ScTh2N3Se in No. 160 was studied in r²SCAN, where its net magnetic moment equals 0.00 μB per atom.

KNaMoO4 in Pnma was studied in HSE06, where its net magnetic moment equals 0.00 μB per atom.

Within revTPSS, Hf3BC2 in No. 63 is found to have a net magnetic moment of 0.00 μB per atom.

Within r²SCAN, aluminum fluoride (AlF3) in No. 84 is found to have a net magnetic moment of 0.00 μB per atom.

Within r2SCAN+rVV10, indium tin antimonide (InSn3Sb) in No. 12 is found to have a net magnetic moment of 0.00 μB per atom.

intermetallic MgMn2Ga in No. 139 was studied in r²SCAN, where its net magnetic moment equals 0.00 μB per atom.

Ga3Bi5 in Pmn21 was studied in r2SCAN+rVV10, where its net magnetic moment equals 0.00 μB per atom.

Within r2SCAN+rVV10, Cu2Ni3S4 in I-42d is found to have a net magnetic moment of 0.00 μB per atom.

iron vanadium sulfide (Fe8VS8) in No. 225 was studied in r²SCAN, where its net magnetic moment equals 0.00 μB per atom.

sodium manganese phosphide (Na3Mn2P3) in No. 11 was studied in r²SCAN, where its net magnetic moment equals 0.00 μB per atom.

Within r²SCAN, intermetallic ScTa3 in No. 129 is found to have a net magnetic moment of 0.01 μB per atom.

Mn3C in Pnma was studied in r²SCAN (remark: the magnetic order is undecided), where its net magnetic moment equals 0.67 μB per atom.

molybdenum manganese aluminum arsenide (MoMn3AlAs4) in No. 156 was studied in r2SCAN+rVV10 (remark: the magnetic order is undecided), where its net magnetic moment equals 1.25 μB per atom.

niobium(III) oxide (Nb2O3) in No. 60 was studied in r²SCAN, where its net magnetic moment equals 0.00 μB per atom.

MnFe2NiGe2 in P-3m1 was studied in r²SCAN, where its net magnetic moment equals 1.15 μB per atom.

Within r²SCAN, strontium nickel fluoride (SrNiF6) in No. 148 is found to have a net magnetic moment of 0.00 μB per atom.